First-principles data

Task: estimate the HSE06+D3(BJ) result for Zn on the In site (Zn_In) (site 1 of 4) in In4Ga4Se7Te (space group Pm, No. 6) (1 out of 8) (remark: doubtful: it includes the strain energy of another functional's geometry).
Answer: substitution energy 0.78 eV

Q: What does SCAN+rVV10 give for Sn substituting for Ga in YRhInGa4 (space group P4/mmm) (1 in 16) (remark: doubtful: it includes the strain energy of another functional's geometry)?
A: The substitution energy is 0.51 eV.

Task: estimate the HSE06 hybrid DFT result for Sn substituting for In (site 1 of 5) in In5AlP4Sb2 (space group P1) (1 in 20) (remark: doubtful: it includes the strain energy of another functional's geometry).
Answer: substitution energy 0.92 eV

Task: estimate the r2SCAN+D3(BJ)-ATM result for S on the Te site (S_Te) in Cu2CdGeSe3Te (space group Cm, No. 8) (1 out of 4) (remark: doubtful: it includes the strain energy of another functional's geometry).
Answer: substitution energy -0.69 eV

Task: estimate the DFT (PBEsol) result for Cd substituting for In in LaNiIn (space group P31m) (1 in 9).
Answer: substitution energy 0.45 eV

Q: What does r2SCAN+rVV10 give for Zn on the Bi site (Zn_Bi) (site 2 of 2) in Ge2Bi2Te5 (space group R3m, No. 160) (1 out of 8)?
A: The substitution energy is -0.19 eV.

Task: estimate the PET-OMat-S (machine-learned potential) result for Fe substituting for Ru in Ti2TaRu4Al (space group P4/mmm) (1 in 16).
Answer: substitution energy 0.69 eV

Task: estimate the r2SCAN meta-GGA result for Al on the Ni site (Al_Ni) in spinel nickel orthogermanate (1 out of 8) (remark: doubtful).
Answer: substitution energy -2.97 eV

Task: estimate the r2SCAN meta-GGA result for Sn substituting for Sb (site 3 of 5) in In2Ga4AsSb5 (space group P3m1) (1 in 15) (remark: doubtful).
Answer: substitution energy 0.78 eV

Q: What does WC give for W on the Nb site (W_Nb) (site 4 of 4) in ZrTaNb4N6 (space group P3m1, No. 156) (1 out of 16) (remark: doubtful: it includes the strain energy of another functional's geometry)?
A: The substitution energy is 2.19 eV.

Q: What does rSCAN give for Mn substituting for Ge in orthorhombic MgGeN2 (space group Pna21) (1 in 8) (remark: doubtful: it includes the strain energy of another functional's geometry)?
A: The substitution energy is 1.06 eV.

Q: What does AM05 give for As substituting for Te in Sc2GeTe (space group R-3m) (1 in 7) (remark: doubtful: it includes the strain energy of another functional's geometry)?
A: The substitution energy is 0.32 eV.

Task: estimate the HSE06 hybrid DFT result for S on the O site (S_O) (site 1 of 4) in strontium orthogermanate (space group P21/c, No. 14) (1 out of 16).
Answer: substitution energy 2.54 eV

Task: estimate the DFT (PBEsol) result for Se on the Te site (Se_Te) in Y4As3Te (space group Pmmm, No. 47) (1 out of 4).
Answer: substitution energy -1.12 eV

Q: What does DFT (PBEsol) give for Pb on the Ga site (Pb_Ga) in niobium gallium carbide (space group R-3m, No. 166) (1 out of 7)?
A: The substitution energy is 1.00 eV.

Task: estimate the HSE06 hybrid DFT result for Ag substituting for Pd (site 2 of 2) in D022 TaPd3 (space group I4/mmm) (1 in 27).
Answer: substitution energy 1.44 eV